Within DFT (PBEsol), LiNbO3 (lithium niobate) (C2/m) (remark: doubtful: it includes the strain energy of another functional's geometry) is found to have a relative energy vs. the R-3c polymorph of 18.47 meV per atom.